We ran LDA on α-In2Se3-type AlGaSe2Te monolayer, atomic planes Se/Al/Te/Ga/Se from bottom to top (relaxed from a polar seed structure with metal-anion tetrahedra below and octahedra above) (remark: not checked against measurements; rough, as the gap is nearly or fully closed; the polar form is unstable; another form is lower than the polar one) and found that its thickness measured from the bottom atomic plane to the top atomic plane is 6.68 Å, its middle-anion height above the mean metal plane is 0.340 Å, its P_2D (out of plane, positive upward) is -9.84 pC/m and its step in the planar-averaged electrostatic potential, upper vacuum minus lower is -1.112 V.
When adsorbed Si2H6 → adsorbed SiH3SiH2 + adsorbed H on Co/Si-terminated CoSi(100) bearing 3.2 Me-amd ligands per nm² (1.56 nm² cell, Me-amd: N,N'-dimethylacetamidinate) is calculated with harmonic transition-state theory on rev-vdW-DF2 (remark: this method missed its lab check on clean surfaces' barriers; the layer has a lower arrangement that the search missed), the log10 of the probability of reaction per impinging gas molecule at 300 °C, provided the layer does not block it is 0.0.
We ran HSE06 ΔSCF on r²SCAN+rVV10 geometries on a Cl atom (bonded to 3 Y of the surface) of reacted HCl (split into Cl (on Y) and H (on O)) on bare (111) surface of cubic bixbyite Y2O3 (adsorbed at a surface density of 0.52 × 10¹⁴ per cm²) (remark: its lab check passed, but had no case like this; other products may be lower) and found that its EB(Cl 2p3/2) (adsorbate-free surface E_vac = 0, calibrated to one experimental line) is 203.36 eV.
When the short-circuited ZrB2/wz-Al0.75Y0.25N/ZrB2 heterostructure (B-terminated electrodes, all layers (0001)-oriented) (8 cation monolayers, alloy ordered with zigzag chains of the minor cation, misfit taken up by straining the AlB2-type ZrB2, atomically abrupt interfaces, no domain walls) is calculated with PBEsol on r²SCAN+rVV10 geometries (remark: the same calculation in r2SCAN+rVV10 missed its lab check; the electrode is strained by up to 5.6%; includes any change in the interface's bonding), the ΔΦB for electrons (P away from electrode − P toward electrode) is -0.96 eV.
When an extra He atom in amorphous Ti35Si22N43 (in one cell, at the most stable site, with nearby atoms N 2.47, Ti 2.49, N 2.58, N 2.60, N 2.66, Si 2.69, Si 2.75, N 2.76, N 2.76, Si 2.78, Ti 2.90, Ti 2.97, Ti 3.10, Ti 3.14 Å away, without zero-point energy) is calculated with RPBE on rescaled r²SCAN geometries (remark: not checked against measurements; a learned potential made the glass), the dissolution energy at the most stable site per atom, from He gas is 0.69 eV.
When the band of the symmetric Ru-C stretch of CH bonded to two C and Ru (one mode per cell) at the reacting site after the step O-H* + RuCp2 → O-Ru(C5H5)* + CpH on (-111) facet of monoclinic HfO2 hydroxylated to 2.3 terminal and 2.3 bridging OH sites per nm² (1.3 nm² supercell) is calculated with r²SCAN+rVV10 (remark: such values missed their lab check in r2SCAN+rVV10; the product may have lower forms), the harmonic vibrational frequency is 399 1/cm and the harmonic frequency with H replaced by D is 376 1/cm.
When the Si_Ga-V_Ga complex in gallium(III) arsenide (GaAs) (Cs-symmetric defect, net charge -2) is calculated with PBEsol at r²SCAN's lattice, the ⟨d(Si–As)⟩ (defect Si, 4 neighbors, 64-site cell, 1 k-point) is 2.406 Å.
We ran r²SCAN+rVV10 on tetragonal ZrO2:Sn (P42/nmc, Sn at 6.25% of cations) (Zr30Sn2O64 SQS supercell, one configuration, matched to the polar phase's (111) plane at 0% biaxial strain, own lowest-energy orientation) and found that its mean Z* of Sn is 4.43 e, its mean Z* of Zr is 5.43 e and its mean Z* of O is -2.68 e.
We ran r²SCAN on zinc(II) selenide (ZnSe) (F-43m) (under (111)[11-2] shear, all other stress components relaxed) (remark: this method missed its lab check; another distortion may set in much earlier) and found that its τ_ideal (true shear stress, first peak) is 5.17 GPa and its theoretical shear strength normalised by the shear modulus is 0.224.
We ran rev-vdW-DF2 on dissociation of adsorbed SiHCl3 into SiHCl2* and Cl* on Si-terminated CoSi2(111) bearing 0.7 ⁱPr-DAD per nm² (1.49 nm² cell, iPr-dad: 1,4-diisopropyl-1,4-diazabutadiene) (remark: not checked against measurements) and found that its reaction energy with each species adsorbed separately is -0.95 eV.
We ran LDA on PBEsol geometries on randomly distributed Al_Co substitutional defects in cobalt aluminide (CoAl) (Pm-3m) (12% Co-site defects, equivalent to 6.1 in every 100 lattice sites, spins initialized ferromagnetically) and found that its electronic density of states at the Fermi energy, N(EF) is 0.59 states/(eV atom).
When an O atom (bonded to 3 Ga; 3.74 Å from the defect) at interstitial H (charge -1; as a hydroxyl; nearest metals Zn at 2.5 Å, Ga at 2.5 Å, Ga at 2.5 Å, Ga at 2.6 Å and Ga at 2.8 Å) in amorphous Ga-Zn-O with Ga:Zn = 5:1 is calculated with LAK on r²SCAN geometries (remark: such values missed their lab check; a learned potential made the glass; metals trap two of the electrons; includes a lasting rearrangement of the glass), the NQCC C_Q for ¹⁷O is 5.21 MHz.
We ran ωB97M-V//r²SCAN+rVV10 on the reaction H* + H* → H2(g) (recombinative desorption) at two bonded surface atoms (Ga-H and N-H) on GaN(10-10), clean except for one Si in the nearest like top site not bonded to the site (surface cell area 1.32 nm²) (remark: r2SCAN+rVV10 missed its lab check on barriers) and found that its barrier height is 2.68 eV and its reverse activation energy from the adsorbed products is 0.85 eV.
We ran DD-PBE0 on HSE06 geometries on Au on Si's site next to interstitial Li in diamond cubic Si (Fd-3m) (charge 0, spin 1, about C3v symmetry, nucleus: Si with 4 Si at 2.36 Å, 5.95 Å from the atom with the most spin, mean of 6 alike) (remark: the ground state is unsure; the isotropic part lacks core polarization) and found that its ²⁹Si Fermi contact term is -10.4 MHz and its anisotropic part b of the silicon-29 hyperfine interaction (where A∥ = a + 2b) is -2.19 MHz.
When bond scission in Ta(CH3O)5(NH)* to give Ta(CH3O)4(NH)* and CH3O* on the N-terminated ε-TaN(10-11) slab is calculated with RPBE//rev-vdW-DF2 (remark: this method puts whole depositions too far uphill), the reaction energy with each species adsorbed separately is -1.12 eV.
We ran G0W0@ωB97X-D3(BJ)//ωB97X-D3(BJ) on gaseous ZnH(SMe) (name: hydrido(methanethiolato)zinc) and found that its binding energy of occupied level 1, counted from the highest, with levels of like energy grouped is 9.0 eV.
When the reaction Al(N(CH3)2)3* → Al(N(CH3)2)2* + N(CH3)2* on Al-terminated RuAl(100) precovered with 1.9 dmbd per nm² (1.61 nm² cell, dmbd: 2,3-dimethylbutadiene) is calculated with harmonic transition-state theory on r²SCAN+rVV10//rev-vdW-DF2 (remark: the same calculation in rev-vdW-DF2 missed its lab check on clean surfaces' barriers; the layer rearranges into a higher form than its reference, and a lower one may exist; may be too fast, as any rise to the separated fragments isn't counted), the log10 of the rate constant of the forward reaction in s⁻¹ at 200 °C is -7.7, the log10 of the rate constant of the forward reaction in s⁻¹ at 300 °C is -4.8, the log10 of the rate constant of the forward reaction in s⁻¹ at 400 °C is -2.8 and the log10 of the probability of reaction per impinging gas molecule at 300 °C, provided the layer does not block it is -15.5.
We ran r²SCAN+rVV10 on the etch step *Zr + *OH + HI(g) → *Zr-I + H2O(g) (HI turning OH into H2O) on hydroxylated monoclinic ZrO2(001), with 7.5 bridging OH per nm² (1.07 nm² cell) (remark: not checked against measurements; a barrierless path may exist) and found that its ΔE‡ relative to the adsorbed reactants is 0.08 eV, its relative TS energy (separated reactants = 0) is -0.38 eV, its reverse activation energy relative to the adsorbed products is 0.65 eV and its overall energy barrier (largest increase from any state to a subsequent one, including desorption) is 1.24 eV.
When the reactant-side complex (gas-phase ligand exchange, RhH2Cl + BH3 → RhH3 + BH2Cl) (spin singlet) is calculated with PW6B95-D3(BJ)//ωB97X-D3(BJ) (remark: not checked against measurements), the H(298 K) − ΣH(free reactants, 298 K) is -173.1 kJ/mol.
When Mn solute at the bcc Mo Σ17(530)[001] STGB (on Mo sites, solute coverage 1.15 atoms/nm²) is calculated with LDA (remark: the functionals differ on the solute's moment), the manganese solute magnetic moment is 0.00 Bohr magnetons.
We ran HSE06 on the N_P-H_i complex in indium(III) phosphide (InP) (charge 0, spin 1/2, about C3v symmetry, nucleus: P with 4 In at 2.56 to 2.57 Å, 8.77 Å from the atom with the most spin, mean of 6 alike) and found that its integrated spin magnetization in the atom's Voronoi volume is 0.002 electrons.
We ran r²SCAN on a Zn atom (bonded to 4 O; 3.86 Å from the defect) at interstitial H (charge -1; as H on metal; nearest metals Ga at 1.6 Å, Zn at 1.8 Å, In at 2.5 Å, Zn at 2.7 Å and Ga at 3.1 Å) in a-InGaZnO (In:Ga:Zn = 4:1:1) (remark: not checked against measurements; a learned potential made the glass; usually not the lowest form at this charge; includes a lasting rearrangement of the glass; without the cell's charged background, about 0.2 eV higher per unit of positive charge; with the core hole its sign may differ) and found that its initial-state zinc 1s core-electron binding energy minus its mean value in the film without defects is 0.04 eV and its initial-state Zn 1s core-level binding energy shift relative to the same atom in the defect-free structure is 0.05 eV.
When an O atom (neighbours Ga at 1.85 Å (which has 4 O), Ga at 1.86 Å (4 O), Zn at 2.10 Å (3 O); 3.36 Å from the defect) at an O vacancy (charge 0; the missing O was bonded to 2 Ga and 1 Zn; nearest metals Ga at 1.6 Å, Zn at 1.7 Å, Ga at 2.8 Å, Zn at 3.0 Å and Ga at 3.2 Å) in amorphous Ga-Zn oxide (Ga:Zn = 1:1) is calculated with r²SCAN with half a core hole (remark: such values missed their lab check; a learned potential made the glass), the O K-edge NEXAFS onset shift referenced to the same atom without the defect is -0.38 eV and the shift of the intensity-weighted mean energy of the O K-edge absorption vs. the same atom with the defect absent is -0.10 eV.
We ran PBEsol at r²SCAN's lattice on a P_O center in alpha-quartz silicon dioxide (charge +1, C1 symmetry, atom: the defect's P, with 2 Si as neighbours) (remark: the ground state's spin is unsure) and found that its ωE (stiffest axis, all other atoms clamped) is 412 1/cm.
We ran PW6B95-D3(BJ)//ωB97X-D3(BJ) on the complex formed between Al(CH3)2Cl and NH2 prior to the gas-phase abstraction yielding Al(CH2)(CH3)Cl and NH3 (total electron spin 1/2) (remark: not checked against measurements) and found that its H(298 K) − ΣH(free reactants, 298 K) is -132.8 kJ/mol.
When Sn–O bond cleavage in Sn(OH)3-OSn(OH)3 (SnO2 cluster model) by HF2⁻ and NH4⁺ in aqueous solution (1 M pre-complexed etchant, +3 explicit H2O, new metal-ligand bond forms first) is calculated with ωB97M-V/C-PCM//B3LYP-D4 (remark: this method missed its lab check; the change with temperature is unreliable; the metal has fewer neighbors than in many solids, so may react far more easily than its film; the metal may hold too few waters; ωB97M-V's barriers on metals are below measured ones; forms with a further bridge, which can be much lower, were left out), the log₁₀(k_TST/s⁻¹) per bond (80 °C, [preassociated etchant] = 1 M) is 5.7.
When the reaction Ga-O + H2 → Ga-H + H-O of one molecule with one Ga-O bond in non-crystalline Ga2O3 (scission of a representative 1.92 Å bond, with 5 O around the attacked gallium and 3 Ga around the leaving oxygen, whose other bonds lie 113° and 115° from it) is calculated with r²SCAN+rVV10 (remark: a learned potential made the glass), the zero-point contribution to the precursor-state energy (referenced to the gas-phase molecule and pristine glass) is 0.18 eV.
When the P_Si-Ti_Hf complex in hafnon (hafnium orthosilicate) (charge -2, spin 1/2, about C1 symmetry, nucleus: Ti with 7 O at 2.05 to 2.55 Å, part of the defect and with the most spin) is calculated with DD-PBE0 on HSE06 geometries (remark: transition-metal guests' couplings missed their lab check; the orbital term is left out, and may be large), the A_dip(⁴⁷Ti) (A∥ = A_iso + 2A_dip) is 18.5 MHz.
When the reaction GaCH3(g) + H* → GaH(CH3)* (insertion in a surface bond) at a surface N atom on AlN(000-1) surface with hydrogen adatoms (0.75 ML H coverage, 1.00 nm² surface cell) is calculated with transition-state theory on ωB97M-V//r²SCAN+rVV10 (remark: not checked against measurements), the log10 of the reaction rate per free site in s⁻¹ from the gas at 1 Torr and 1100 °C is 1.8, the log10 of the reaction rate per free site in s⁻¹ from the gas at 1 Torr and 1350 °C is 2.0, the log10 of the reaction rate per free site in s⁻¹ from the gas at 1 Torr and 1600 °C is 2.2, the log10 of the rate constant in s⁻¹ from the adsorbed state at 1100 °C is 8.5, the log10 of the rate constant in s⁻¹ from the adsorbed state at 1350 °C is 9.3 and the log10 of the rate constant in s⁻¹ from the adsorbed state at 1600 °C is 9.8.
When a Nb_Ga center in gallium(III) phosphide (GaP) (overall spin moment 1 μB when the defect charge is +1, 2 μB when it is 0) is calculated with HISS, the ΔQ (+1/0) is 1.16 amu^½ Å and the ΔR_max between charge states +1 and 0 is 0.04 Å.
We ran HSE06 on interstitial H near the Al2O3/In-terminated InP(001) interface (0.3 Å into the InP from interface 2, the lower cation-terminated (001) face of InP against Al2O3, bonded to 1 O at charge +1, bonded to 1 O at charge -1, Fermi level at the VBM of InP, against H2 molecules) (remark: one site in one model; includes a wider rearrangement of the stack; the H stays a proton, with its electrons on the stack's own atoms; not checked against measurements) and found that its formation energy, charge state 0 is 0.08 eV.
When orthorhombic Pmc2₁ MgZnO2 with Ce at 1.3×10²¹ cm⁻³ on 6.25% of Mg sites (ordered alloy supercell, periodic charge-neutral doping, pristine r2SCAN lattice constants, SOC not included) is calculated with r²SCAN (remark: the same calculation in HSE06 missed its lab check; dopant states pin the Fermi level, so the carrier count is an estimate), the Fermi energy referenced to the VBM is 3.651 eV, the blue shift of the absorption edge is 1.006 eV, the electron optical effective mass is 0.522 m0 and the unscreened plasma frequency is 1.72 eV.